First-principles data

Crystal & Space group & Functional & Remark & Energy of mixing from PdAgO2 and NiAgO2 in the P2/m structure [meV/atom] \\
\hline
monoclinic NiPdAg$_2$O$_4$ & P2/m, no. 10 & DFT (PBEsol) & doubtful: the cell and its end members may not have kept one structure & 29.30 \\